DFT results

| compound | space group | system | functional | remark | result |
|---|---|---|---|---|---|
| CrHfCN | Pmma | 2 + 2 superlattice | GAM | - | mean density of states in a window of roughly ±0.4 eV centred on E_F 0.377 states/eV per atom; degree of spin polarisation around E_F 54.97 %; highest spin magnetic moment among all atomic sites 2.890 μ_B |
| SrEu2Bi2 | P-3m1 | - | HSE03 | - | highest spin magnetic moment among all atomic sites 6.733 μ_B |
| Fe3 Pt1 | Pmmn | - | PET-OMat-S (machine-learned potential) | - | ΔE_f 0.0 eV/atom |
| Al3 Cu1 Pt1 | P2/c | m/n superlattice, m = 2, n = 2 | HSE06 hybrid DFT | - | ΔE_f -0.7 eV/atom |
| Sc4CoZnGa2 | R-3m | - | SevenNet-0 (machine-learned potential) | - | ΔE_f -0.5 eV/atom |
| Pd1 Pt1 Si1 | P63mc | - | PET-OMat-S (machine-learned potential) | - | single-crystal elastic constant C44 79.37 GPa; maximum zone-centre vibrational frequency of the computational cell 319.0 cm⁻¹; Poisson's ratio ν_H in the Hill approximation 0.334; longitudinal acoustic velocity (polycrystalline average) 4.507 km/s; isotropic aggregate V_S 2.251 km/s; elastic-constant Debye temperature T_D 302.9 K |
| Co2 Hf1 Mn2 Zn1 | P-4m2 | m/n superlattice, m = 2, n = 2 | HSE03 | - | total magnetic moment per atom 1.6 Bohr magnetons per atom |
| TaNbS | P4mm | 1 + 1 superlattice | GAM | doubtful: it includes the strain energy of another functional's geometry | ΔE_f -0.4 eV/atom |
| 1T-TaSe2 | P-3m1 | - | rev-vdW-DF2 | - | mean density of states in a window of roughly ±0.4 eV centred on E_F 0.483 states/eV per atom; modulus of rigidity (Hill average) 30.89 GPa; E_Hill 74.77 GPa; single-crystal elastic constant C11 138.8 GPa; single-crystal elastic constant C12 23.76 GPa; single-crystal elastic constant C13 15.47 GPa |
| LiNbO3-type ZnTiO3 | - | - | r2SCAN meta-GGA | - | V/N 10 Å³ per atom |
| Ca1 Ge1 Ni1 Pd1 Si1 | P4/nmm | m/n superlattice, m = 1, n = 1 | MACE-MPA-0 (machine-learned potential) | - | single-crystal elastic constant C44 41.08 GPa; maximum zone-centre vibrational frequency of the computational cell 323.5 cm⁻¹; Poisson's ratio ν_H in the Hill approximation 0.326; longitudinal acoustic velocity (polycrystalline average) 4.807 km/s; isotropic aggregate V_S 2.442 km/s; elastic-constant Debye temperature T_D 316.4 K |
| In8 S2 Se1 Te1 | Pmm2 | m/n superlattice, m = 2, n = 2 | DFT (PBEsol) | doubtful | mean density of states in a window of roughly ±0.4 eV centred on E_F 0.300 states/eV per atom |
| Ge1 La2 Lu2 O1 Si1 | I4mm | m/n superlattice, m = 1, n = 1 | HSE06 hybrid DFT | - | mean density of states in a window of roughly ±0.4 eV centred on E_F 0.603 states/eV per atom |
| Ni3 Pd3 Sn2 | P21/m | m/n superlattice, m = 2, n = 2 | r2SCAN meta-GGA | - | density 10.51 g/cm3; ⟨d_NN⟩ 2.611 Å; unit-cell edge length a 4.685 Å; lattice parameter b 5.592 Å; c-axis lattice parameter 8.839 Å; β angle of the conventional unit cell 91.82 ° |
| C2 Ge1 P1 Ti4 | P-6m2 | - | r2SCAN meta-GGA | - | unit-cell edge length a 3.144 Å; c-axis lattice parameter 12.15 Å; density 5.094 g/cm3; ⟨d_NN⟩ 2.264 Å; C–neighbour distance averaged over the 6 closest atoms 2.152 Å |
| Ca2 Mg4 S3 Se3 | P2/c | m/n superlattice, m = 2, n = 2 | SCAN | - | V/N 21 Å³ per atom |